Compound & Space group & System & Method & Result \\
\hline
LaPd$_4$Pt$_2$ & I4/mmm, #139 & (1 0 1) face, top layer half a plane of La, then Pt & r²SCAN & work function 3.72 eV \\
Cu2ZnGeS3.583Se0.417 & I-42m & random alloy & r²SCAN & formation energy -0.55 eV/atom \\